tetragonal Mg6ZnGa [#139]; r²SCAN (remark: doubtful: the k-mesh, or the interpolation on it, may be too coarse); lattice constant a 4.564 Å; lattice constant c 15.68 Å
AlGeP [P3m1], (11-20) surface, 3.9 Å film; HSE06 (remark: doubtful: it includes the strain energy of another functional's geometry); surface energy 0.8 J/m²
triclinic Sr2Pt2Sn [#2], Zr replacing Sr, 1 in 12; vdW-DF-C09; density of states within about 0.4 eV of the Fermi level 0.536 states/eV per atom
tetragonal ordered Hf0.5Ti1.5Pd(110) surface [#99], 4.4 Å film; PBEsol; surface energy 2.0 J/m²
La5AgZn4, (110) film, about 8 Å thick; HSE06; density of states within about 0.2 eV of the Fermi level 0.640 states/eV per atom
cubic NaBa2O6I(110) surface [#225], 11.7 Å film; HSE06; ionization potential 6.7 eV
tetragonal CsLiMnTe2 [#119], neutral native Li interstitial, 45-atom cell; r²SCAN (remark: not the ground state); largest shift of a host atom 0.543 Å
cubic Ti3Cu [#223], neutral interstitial C atom, 32-atom cell; SOGGA; density of states within about 0.4 eV of the Fermi level 1.144 states/eV per atom
ThSi2-type yttrium disilicide, Sn replacing Y, 1 in 10; r²SCAN; lattice constant a 4.013 Å; lattice constant c 14.40 Å; mean distance from the doped site to its 12 nearest neighbours 3.102 Å; change in volume per atom 0.786 %
A15 Ta3Au, Mn replacing Au, 1 in 8; r²SCAN+rVV10 (remark: doubtful: it includes the strain energy of another functional's geometry); substitution energy -0.2 eV
orthorhombic Ti2MoC3(001) surface [#62], 4.6 Å film; r²SCAN; mean distance to the nearest neighbour 2.104 Å; distance between the film's outermost nuclei 3.085 Å; shortest distance between two atoms 2.003 Å
rhombohedral Sc4Pt2PdAg [#166], Hf replacing Sc (8-fold site), 1 in 16; r²SCAN+SOC; density of states within about 0.4 eV of the Fermi level 0.636 states/eV per atom